Simulation summary

Compound & Space group & System & Theory & Remark & Result \\
\hline
O_i near the Al$_2$O$_3$/Al$_{0.25}$Ga$_{0.75}$N(0001) interface & - & 0.5 Å into the Al0.25Ga0.75N from interface 1, the Ga face, (0001), of Al0.25Ga0.75N against Al2O3, bonded to 1 Al + 3 Ga at charge +2, bonded to 1 Al + 2 Ga at charge -2 & TASK & one site in one model; a metastable level in HSE06; includes a wider rearrangement of the stack; the defect moves or rebonds away from this site; its depth differs with its charge; the same calculation in HSE06 missed its lab check & transition level above valence band of Al0.25Ga0.75N (-1/-2) 2.39 eV \\
monoclinic ZrO2 & P21/c & Si on Zr's site next to Ta on Zr's site, charge +1, C1 symmetry, local vibrational mode: the 2nd highest of 2, mainly a stretch of O-Si & PBEsol at r2SCAN's lattice & its lab check passed, but had no case like this & harmonic wavenumber 837 cm-1 \\
Si0.5Ge0.5(100)-(2×1), with one Cl on each dimer atom & - & C atom (in C4H10AlO; bonded to H, O and 2 C) of reacted AlMe2(OiPr) (split into C4H10AlClO (with Cl from the slab, with no bond to the surface) and CH3 (on Ge)), coverage 0.82 per nm² & PBEsol ΔSCF on r2SCAN+rVV10 geometries & its lab check passed, but had no case like this; one random arrangement of the alloy; other products may be lower & core-level C 1s binding energy (from the vacuum level of the adsorbate-free surface, calibrated to one measured line) 291.22 eV \\
Nb & Im-3m & in tension along [111], other stresses relaxed & r²SCAN & - & strain energy (at 1% tensile strain) 0.2 meV/atom; strain energy (at 2.5% tensile strain) 1.5 meV/atom; strain energy (at 3.8% tensile strain) 3.4 meV/atom; strain energy (at 4.4% tensile strain) 4.5 meV/atom; strain energy (at 5% tensile strain) 5.6 meV/atom; strain energy (at 7.5% tensile strain) 11.9 meV/atom \\
β-ZrF$_4$ (100) surface & - & reaction Zr(tfac)* + F* + Htfac(g) → Zr(tfac)2* + HF(g) (tfac = trifluoroacetylacetonate) at a top Zr atom (originally bonded to 6 F), cell area 1.54 nm² & rev-vdW-DF2//r2SCAN+rVV10 & not checked against measurements; a state may be metastable; crowded by its periodic images & reaction energy of the ligand's uptake 0.09 eV \\
reaction Si2H6* → 2 SiH3* on Ni/Si-terminated NiSi(111) precovered with 1.9 acac per nm² & - & 1.54 nm² cell, acac: acetylacetonate & rev-vdW-DF2 & this method missed its lab check on clean surfaces' barriers; the path may rise further; only an estimate, as no saddle converged & activation barrier from the adsorbed reactant 0.48 eV; reverse activation barrier from the separately adsorbed products 1.64 eV; energy of the transition state relative to the gas-phase reactant 0.02 eV \\
gaseous SnH2(OH)2 & - & name: dihydridodihydroxotin & G0W0@ωB97X-D3(BJ)//ωB97X-D3(BJ) & - & binding energy of occupied level 1 (counted from the highest, with levels of like energy grouped) 11.4 eV \\
CoSi$_2$(111) with an Si-Co-Si surface trilayer, originally bare, with an adsorbed Br density of 12.8 atoms nm⁻² & - & reaction Br(g) → Br(surface), cell area 1.10 nm² & rev-vdW-DF2//r2SCAN+rVV10 & not checked against measurements; a rebuilt layer, which a real surface needn't reach & mean reaction energy (from zero up to this coverage) -2.56 eV \\
an SnS-type monolayer of PbSnS2 (Sn and S above, Pb and S below) & - & relaxed from a polar start & r²SCAN & not checked against measurements & valence band maximum relative to the vacuum above -5.051 eV; conduction band minimum relative to the vacuum above -3.191 eV \\
gaseous CoCp(OH2) & - & name: aqua(cyclopentadienyl)cobalt & G0W0@ωB97X-D3(BJ)//ωB97X-D3(BJ) & not checked against measurements & binding energy of occupied level 19 (counted from the highest, with levels of like energy grouped) 26.0 eV; binding energy of occupied level 20 (counted from the highest, with levels of like energy grouped) 34.3 eV \\
the reaction HI* → H* + I* on Mo(321) precovered with 6.3 I per nm² & - & 1.11 nm² cell & rev-vdW-DF2 & this method missed its lab check on clean surfaces' barriers; the clean surface's value is doubtful & energy of the transition state less that on the clean surface, both relative to the gas 0.43 eV \\
Lu$_2$Au$_2$In & P4/mbm & monocrystalline with (101) top facet, current flow in the plane of that facet and normal to [010], zero surface specularity & RPBE + a Boltzmann size-effect model & not checked against measurements; its bulk resistivity comes from a calculation that missed its lab check; the phonons aren't converged; the lattice has imaginary phonons at 295 K in one or more functionals & square-wire resistivity at 295 K (5 nm wide) 96.8 μΩ cm; square-wire resistivity at 295 K (10 nm wide) 71.5 μΩ cm; square-wire resistivity at 295 K (20 nm wide) 59.6 μΩ cm \\